## Y5HfP6 (C2/m), (010) surface, 17.6 Å film
DFT-HSE06 results
calculated band gap: 0.00 eV